wolframite-type ScTaO4 (P2/c), Cl on O's site, site 4g at 0.24 0.12 0.59; DFT-HSE06 (remark: further charges may be stable); transition level above valence band (+1/-1) 4.80 eV; transition level below conduction band (+1/-1) 1.02 eV
orthorhombic S4SrY2 (Pnma), H in an interstitial position; r2SCAN with HSE06 band edges; transition level above valence band (+1/-1) 1.87 eV; transition level below conduction band (+1/-1) 0.89 eV
tetragonal BaMo4O16P2 (I-42m), Cl at the O position, atomic position 8i: 0.14, 0.14, 0.22; DFT-HSE06 (remark: further charges may be stable); transition level above valence band (+1/0) 1.00 eV; transition level below conduction band (+1/0) 2.22 eV; transition level above valence band (0/-1) 2.11 eV; transition level below conduction band (0/-1) 1.11 eV
ScWN3 (P21/m), W on Sc's site; DFT-HSE06; transition level above valence band (+3/+2) 1.54 eV; transition level below conduction band (+3/+2) 1.04 eV; transition level above valence band (+2/+1) 1.71 eV; transition level below conduction band (+2/+1) 0.88 eV; transition level above valence band (+1/-1) 2.20 eV; transition level below conduction band (+1/-1) 0.38 eV
beta-Si3N4 (P63/m), Ge on Si's site next to Mg on Si's site; PBE0; transition level above valence band (0/-1) 1.03 eV
tetragonal IOTm (P4/nmm), Se at the I position; DFT-HSE06 (remark: 4f levels left out); transition level above valence band (+1/0) 0.89 eV; transition level below conduction band (+1/0) 3.38 eV; transition level above valence band (0/-1) 0.93 eV; transition level below conduction band (0/-1) 3.34 eV
IrSbAs (P21/c), S on As's site; r2SCAN with HSE06 band edges (remark: further charges may be stable); transition level above valence band (+1/-1) 0.94 eV; transition level below conduction band (+1/-1) 0.33 eV
monoclinic AuCuSe4 (P21/m), Cl at the Se position, 2e (0.65, 0.25, 0.07); r2SCAN with HSE06 band edges (remark: further charges may be stable); transition level above valence band (+1/0) 0.47 eV; transition level below conduction band (+1/0) 0.02 eV
hexagonal La2O3 (P-3m1), defect pair of N at the O position and Y at the La position; PBE0 (remark: the host may rearrange around N_O–Y_La(+2)); transition level above valence band (+2/0) 2.47 eV
orthorhombic Cd2HgTe3 (Cmc21), N at the Te position, 8b position, fractional coordinates 0.17, 0.33, 0.87; DFT-HSE06; transition level above valence band (0/-1) 0.04 eV; transition level below conduction band (0/-1) 1.02 eV
monoclinic C8H7KO2S (P21/c), missing H atom, 4e (0.34, 0.21, 0.29); DFT-HSE06; transition level above valence band (+1/0) 2.24 eV; transition level below conduction band (+1/0) 2.07 eV; transition level above valence band (0/-1) 3.87 eV; transition level below conduction band (0/-1) 0.44 eV
CaAl2Si2-type BaMg2As2 (P-3m1), interstitial Mg; DFT-HSE06 (remark: further charges may be stable); transition level above valence band (+2/+1) 1.57 eV; transition level below conduction band (+2/+1) 0.10 eV; transition level above valence band (+1/0) 1.64 eV; transition level below conduction band (+1/0) 0.03 eV